Simulation summary

| compound | space group | experimental value | theory | compression modulus [GPa] |
|---|---|---|---|---|
| LaGaOSe2 | Pca21 | - | r2SCAN | 56 |
| scheelite CaWO4 | - | bulk modulus = 78 GPa | r2SCAN | 85 |
| Ti4NbNi | P4/mmm | - | r2SCAN | 138 |
| Hf2TiNbC4 | P2/m | - | r2SCAN | 266 |
| Cu13Ge2 | P-1 | - | r2SCAN | 150 |
| BaMg6Zn4 | P-6m2 | - | r2SCAN | 44 |
| Y3Ir2Cu2Si4 | Immm | - | r2SCAN | 138 |
| MnFe3Co8Ga4 | R-3m | - | r2SCAN | 198 |
| La4Mg3Co2 | P2/m | - | r2SCAN | 36 |
| MnRhSe2 | Pmm2 | - | r2SCAN+rVV10 | 34 |
| KNa2NiO2 | I4/mmm | - | r2SCAN | 45 |
| Na2Hf(OH)6 | R-3 | - | r2SCAN+rVV10 | 37 |
| V2MnRu | P4/mmm | - | r2SCAN | 133 |
| Cu3NiF6 | P-1 | - | r2SCAN+U | 41 |
| YRu2As2 | I4/mmm | - | r2SCAN | 147 |
| orthorhombic CaCl2 | Pnnm | - | r2SCAN+rVV10 | 28 |